DFT results

dissociation of adsorbed SiCl₃F into SiCl₃* and F* on Si-terminated t-MoSi₂(112) (tetragonal) by harmonic transition-state theory on RPBE//rev-vdW-DF2 → log10 of the backward rate constant in s⁻¹ (300 °C, per site at unit coverages) -9.5, log10 of the reaction probability per collision from the gas (300 °C) -17.8
reaction Ir(C2H4)2(Cp)* + H* → Ir(C2H4)2* + CpH* on Si-terminated IrSi(011) (axes b < a < c) by harmonic transition-state theory on r2SCAN+rVV10//rev-vdW-DF2 (remark: the same calculation in rev-vdW-DF2 missed its lab check on barriers; the path may rise further; only an estimate, as no saddle converged) → log10 of the backward rate constant in s⁻¹ (300 °C, per site at unit coverages) -18.9